According to RPBE//r2SCAN+rVV10, an inhibitor layer of aniline (bound by aniline → C6H6N* + ½ H2) on clean (0001) facet of Ru (1.57 nm² supercell) (remark: r2SCAN+rVV10 missed its lab check on layers' densities and losses) has a reaction energy per added molecule (from 0 to 0.6 per nm²) of -0.50 eV, a reaction energy per added molecule (from 0.6 to 1.3 per nm²) of -0.31 eV, a reaction energy per added molecule (from 1.3 to 1.9 per nm²) of 0.09 eV and a reaction energy per added molecule (from 1.9 to 2.5 per nm²) of 0.74 eV.

According to r2SCAN+rVV10 on rev-vdW-DF2 geometries, an ordered monolayer of the thiol C12H10S (R-SH → RS* + H*, R = biphenyl-4-yl, H* on a surface anion) on ZrO2(-111) (monoclinic, clean surface) (remark: not checked against measurements; a small difference, which magnifies errors; at one density or more, protons moved, so the layer isn't quite the equation's product) has a reaction energy per added molecule (on going from 2.25 to 4.51 per nm², negative if favourable) of -1.0 eV.

According to ωB97M-V//r2SCAN+rVV10, an inhibitor layer of acetic acid (bound by AcOH + OH* → C2H3O2* + H2O) on OH-terminated amorphous TiO2 (4.1 OH nm⁻²) (1.46 nm² supercell) (remark: r2SCAN+rVV10 missed its lab check on layers' densities and losses; one patch of a glass that a learned potential made) has a reaction energy per added molecule (from 0 to 0.7 per nm²) of -0.76 eV, a reaction energy per added molecule (from 0.7 to 1.4 per nm²) of -0.36 eV, a reaction energy per added molecule (from 1.4 to 2 per nm²) of -0.18 eV, a reaction energy per added molecule (from 2 to 2.7 per nm²) of -0.18 eV, a reaction energy per added molecule (from 2.7 to 3.4 per nm²) of -0.14 eV and a reaction energy per added molecule (from 3.4 to 4.1 per nm²) of 0.04 eV.

According to RPBE//r2SCAN+rVV10, an inhibitor layer of benzaldehyde (bound by benzaldehyde → C7H5O* + ½ H2) on bare Cu(111) (1.48 nm² cell) (remark: r2SCAN+rVV10 missed its lab check on layers' densities and losses; this layer may not form) has a reaction energy per added molecule (from 0 to 0.7 per nm²) of 1.42 eV, a reaction energy per added molecule (from 0.7 to 1.3 per nm²) of 1.58 eV, a reaction energy per added molecule (from 1.3 to 2 per nm²) of 1.03 eV, a reaction energy per added molecule (from 2 to 2.7 per nm²) of 0.95 eV, a reaction energy per added molecule (from 2.7 to 3.4 per nm²) of 1.44 eV and a reaction energy per added molecule (from 3.4 to 4 per nm²) of 1.00 eV.

According to optB88-vdW//r2SCAN+rVV10, an inhibitor layer of phenol (bound by phenol → C6H5O* + H*, opening a bond of the surface) on amorphous Si3N4 with 4.3 NH2 and 4.3 NH per nm² (1.16 nm² cell) (remark: r2SCAN+rVV10 missed its lab check on layers' densities and losses; one patch of a glass that a learned potential made; sensitive to the site; the slab has a lower form) has a reaction energy per added molecule (from 0 to 0.9 per nm²) of -1.81 eV, a reaction energy per added molecule (from 0.9 to 1.7 per nm²) of -1.89 eV and a reaction energy per added molecule (from 1.7 to 2.6 per nm²) of -1.22 eV.

According to optB88-vdW//r2SCAN+rVV10, an inhibitor layer of octylphosphonic acid (bound by OctPO3H2 → PC8H18O3* + ½ H2) on bare W(110) (1.48 nm² cell) (remark: r2SCAN+rVV10 missed its lab check on layers' densities and losses) has a reaction energy per added molecule (from 0 to 0.7 per nm²) of -3.21 eV, a reaction energy per added molecule (from 0.7 to 1.3 per nm²) of -3.57 eV, a reaction energy per added molecule (from 1.3 to 2 per nm²) of -3.17 eV, a reaction energy per added molecule (from 2 to 2.7 per nm²) of -2.85 eV, a reaction energy per added molecule (from 2.7 to 3.4 per nm²) of -3.63 eV and a reaction energy per added molecule (from 3.4 to 4 per nm²) of -4.60 eV.

According to r2SCAN+rVV10, an inhibitor layer of butanal (bound by butanal → C4H7O* + ½ H2) on clean (111) facet of Pt (1.67 nm² supercell) (remark: this method missed its lab check on layers' densities and losses) has a reaction energy per added molecule (from 0 to 0.6 per nm²) of -1.48 eV, a reaction energy per added molecule (from 0.6 to 1.2 per nm²) of -1.34 eV, a reaction energy per added molecule (from 1.2 to 1.8 per nm²) of -1.46 eV, a reaction energy per added molecule (from 1.8 to 2.4 per nm²) of -1.34 eV, a reaction energy per added molecule (from 2.4 to 3.6 per nm²) of -1.39 eV and a reaction energy per added molecule (from 3.6 to 4.2 per nm²) of -1.18 eV.

At the r2SCAN+rVV10 level, an inhibitor layer of trimethoxy(propyl)silane (bound by Si(nPr)(OMe)3 + H* → SiC5H13O2* + CH4O) on SiOCH model surface of methylated a-SiO2 (2.8 Si-CH3/nm², 1.4 OH/nm²) (1.45 nm² supercell) (remark: this method missed its lab check on layers' densities and losses; another form might fill its gaps; one patch of a glass that a learned potential made; the slab may have a lower form; this layer may not form) shows a reaction energy per added molecule (from 0 to 0.7 per nm²) of -0.73 eV and a reaction energy per added molecule (from 0.7 to 1.4 per nm²) of 0.58 eV.